PdPt₄FeP (P4/mmm, #123) / SevenNet-0 (machine-learned potential) / shear modulus (Hill average) 51.12 GPa / Young's modulus (Hill average) 141.4 GPa / elastic constant C11 265.1 GPa / elastic constant C12 192.6 GPa / elastic constant C13 163.7 GPa / elastic constant C33 244.3 GPa